Simulation summary

Calculations on interstitial N in 3C-SiC [F-43m] (in the growth that favours it most) with r2SCAN with HSE06 band edges yield a ΔH_f (E_F = E_VBM + E_g/2) of 5.86 eV.
Calculations on Al substituting for Zn in InZnAgSe3 [Cm] (in the growth that favours it most) with r2SCAN+rVV10 with HSE06 band edges yield a formation energy at the VBM for charge state +1 of -0.27 eV and a formation energy at the VBM for charge state 0 of 0.67 eV.
Calculations on a neutral vacant Cu site in CuHoSb2 [P4/nmm] (Cu-rich) with DFT-r2SCAN yield an unrelaxed formation energy E_f of 0.28 eV and a change in total magnetization ΔM (4f moments not counted) of 0.0 Bohr magnetons.
With PBE0, we obtain for the La-Y pair (La_Ca–Y_Ca) in fluorite CaF2 (remark: the host may rearrange around La_Ca–Y_Ca(0); the host may rearrange around La_Ca–Y_Ca(-1)) a transition level ε(0/−) measured from the VBM of 8.98 eV.
Calculations on O on P's site in fibrous red P [P-1] (site 2i at 0.04 0.1 0.35) with r2SCAN+rVV10 with HSE06 band edges yield a transition level ε(+/0) measured from the VBM of 0.26 eV, a transition level ε(+/0) measured down from the CBM of 2.08 eV, a transition level ε(0/−) measured from the VBM of 1.50 eV and a transition level ε(0/−) measured down from the CBM of 0.84 eV.
Calculations on the (100) surface of Li3PS4 [Pmn21] (ending in Li over S) with DFT-r2SCAN yield an occupied surface-state energy referenced to the valence band top of 0.46 eV and a direction-averaged surface stress (tensile positive) of 0.7 N/m.
Calculations on the (111) surface of SnSrBa2Se4 [P2/m] (SnSrBa2Se4 termination above SnSrBa2Se4) with r2SCAN+rVV10 yield a γ_surf of 0.4 J/m².
With DFT-r2SCAN, we obtain for the (100) surface of CdAg2SiSe2S2 [C2] (half a plane of Ag termination above Se) a calculated surface electronic gap of 1.10 eV.
With DFT-HSE06, we obtain for the (001) surface of CuYSrSe2S [Cmcm] (half a plane of SrCuS termination above Se, from the bulk band edges) an ionization potential of 5.2 eV.
Calculations on Dy substituting for La in GaLa3O6 [Cmc21] (site 8b at 0.19 0.39 0.04) with DFT-HSE06 (remark: 4f levels left out) yield a transition level ε(2+/0) measured from the VBM of 0.88 eV and a transition level ε(2+/0) measured down from the CBM of 4.60 eV.
Calculations on InFe2O4 [P2/c] with DFT-r2SCAN yield an atomic volume of 12 Å^3/atom.
With DFT-r2SCAN, we obtain for the (001) surface of AlPtLa [Pnma] (La termination above Pt) an outward relaxation of surface La atoms relative to the slab center of 0.16 angstrom.
Calculations on the Mg-Si pair (Mg_Sc–Si_Sc) in cubic Sc2O3 [Ia-3] with DFT-r2SCAN yield a metastable transition level ε(0/−) measured from the VBM of 4.54 eV and a metastable transition level ε(−/2−) measured from the VBM of 4.39 eV.
Calculations on the (0001) surface of CuDySi [P63/mmc] (Dy termination above CuSi) with DFT-r2SCAN yield an E_vac − E_F of 3.4 eV.
Calculations on the (100) surface of MgCu2-type Mo2Hf (Hf termination above 2 Mo and, on the other side, 2 Mo termination above Hf) with DFT-r2SCAN yield a mean surface excess energy per unit area of 3.05 J/m² and an average isotropic surface stress (positive = tensile) of 2.6 N/m.
Calculations on a vacant Y site in hexagonal Y2O2S (in the growth that favours it most) with r2SCAN with HSE06 band edges (remark: further charges may be stable) yield a ΔH_f (E_F = E_VBM + E_g/2) of 2.42 eV.